Simulation summary

* CuAu-ordered GaAlAs2 [P-4m2], Ge on Ga's site, an ordered alloy: HSE (remark: a further charge may be stable; this method missed its lab check) most positive stable charge state 1 e, lowest stable charge state 0.00 e
* beta-Si<sub>3</sub>N<sub>4</sub> [#176], point defect Ti<sub>i</sub>: DD-RSH-CAM (remark: a lower state may be missing; the carriers may be the host's own; a charge may not be stable; a further charge may be stable; this method missed its lab check) most positive stable charge state 3 e, lowest stable charge state -4 e
* 2H-MoS<sub>2</sub>, point defect Ni<sub>Mo</sub>: HSE (remark: a charge may not be stable; this method missed its lab check) most positive stable charge state 0.00 e, lowest stable charge state -4 e
* zinc-blende Ge<sub>0.5</sub>Si<sub>0.5</sub> [#216], point defect Sr<sub>Si</sub>: r2SCAN with HSE06 band edges most positive stable charge state 1 e
* ZnInGaO<sub>4</sub> [#160], point defect Nb<sub>In</sub>: DD-RSH-CAM (remark: a further charge may be stable) most positive stable charge state 2 e, lowest stable charge state 0.00 e
* cubic BAs [#216], point defect N<sub>As</sub>: HSE (remark: a charge may not be stable) most positive stable charge state 0.00 e, lowest stable charge state -1 e
* In3AlAs4 [P-43m], O on As's site, an ordered alloy: HSE (remark: a further charge may be stable; this method missed its lab check) most positive stable charge state 1 e, lowest stable charge state -1 e
* polar orthorhombic ZrO<sub>2</sub>, point defect P<sub>O</sub>, site 4a, local environment Zr: 3, O: 1, mean bond length at the site 2.23 Å: r2SCAN with HSE06 band edges (remark: a further charge may be stable; this method missed its lab check) most positive stable charge state 5 e, lowest stable charge state -1 e
* bixbyite In<sub>2</sub>O<sub>3</sub>, point defect K<sub>i</sub>: HSE (remark: a lower state may be missing; this method missed its lab check) most positive stable charge state 1 e, lowest stable charge state 0.00 e
* CdI2-type HfS<sub>2</sub>, point defect As<sub>i</sub>: DD-RSH-CAM (remark: a lower state may be missing; the guest may have taken a host atom's site; a further charge may be stable; this method missed its lab check) most positive stable charge state 3 e
* wurtzite AlN, point defect Si<sub>Al</sub>: DD-RSH-CAM (remark: this method missed its lab check) most positive stable charge state 1 e, lowest stable charge state -1 e
* tellurobismuthite (Bi<sub>2</sub>Te<sub>3</sub>), point defect Cl<sub>Te</sub>, 3a site, CN = 6 (Bi), d<sub>avg</sub> = 3.27 Å: HSE (remark: this method missed its lab check) most positive stable charge state 1 e, lowest stable charge state 0.00 e
* zinc-blende InP, point defect Ru<sub>In</sub>: r2SCAN+rVV10 with HSE06 band edges most positive stable charge state 1 e
* c-BN, point defect Ti<sub>B</sub>: r2SCAN with HSE06 band edges (remark: this method missed its lab check) most positive stable charge state 1 e, lowest stable charge state -1 e
* HfO2 [Pca21], Re on Hf's site: r2SCAN with HSE06 band edges most positive stable charge state 3 e, lowest stable charge state -3 e
* zinc-blende CdS [#216], point defect Fe<sub>Cd</sub>: DD-RSH-CAM (remark: this method missed its lab check) most positive stable charge state 1 e, lowest stable charge state 0.00 e